- β-NiAs2, (100)-oriented surface, 11.8-Å-thick slab: DFT (PBEsol) work function φ 4.78 eV
- Au6Cu5 in Immm, (001) surface, 17.8 Å film: HSE06 hybrid DFT work function φ 4.84 eV
- monoclinic SrIrO4 in C2/c, (001)-oriented surface, 10.2-Å-thick slab: DFT (PBEsol) work function φ 5.23 eV
- MgLaAu2Zn2 in P-3m1, (11-20) surface, 6.7 Å film: r2SCAN meta-GGA work function φ 3.94 eV
- Ru3GaAl2 in Cmmm, (010) surface, 12.6 Å film: r2SCAN+SOC work function φ 4.81 eV
- trigonal Pd2Cu7 in P-31m, (11-20)-oriented surface, 4.5-Å-thick slab: HISS (remark: doubtful) work function φ 4.54 eV
- TaPt8 in I4/mmm, (001) surface, 5.9 Å film: SG4 work function φ 5.24 eV
- YScGa, (100) surface slab, roughly 8 angstroms thick, using the ordered phase's crystallographic axes, outermost gallium atoms replaced by cadmium: SG4 work function φ 3.55 eV
- Hf4CuZn3 in P4/mmm, (110) surface, 11.4 Å film: r2SCAN meta-GGA work function φ 4.29 eV
- LaRhNiSnSb in P4/nmm, (100) surface, 8.8 Å film: HSE12s+SOC work function φ 4.03 eV
- monoclinic Pt8PdCu2 in C2/m, (001)-oriented surface, 11.8-Å-thick slab: HSE06 hybrid DFT work function φ 5.23 eV
- hexagonal VPt3 in P6_3/mmc, (0001)-oriented surface, 4.5-Å-thick slab: DFT (PBEsol) work function φ 5.54 eV
- SrRh2Sn2 in I4/mmm, (101) surface, 8.2 Å film: DFT-LDA work function φ 3.95 eV
- tetragonal MgZr2Au3 in P4/mmm, (110)-oriented surface, 8.7-Å-thick slab: HSE06 hybrid DFT work function φ 3.87 eV
- orthorhombic ScNiSi3 in Cmmm, (100)-oriented surface, 5.7-Å-thick slab: BEEF-vdW work function φ 4.79 eV
- tetragonal RhNi3Al4 in P4/mmm, (110)-oriented surface, 10.2-Å-thick slab: DFT (PBEsol) work function φ 4.86 eV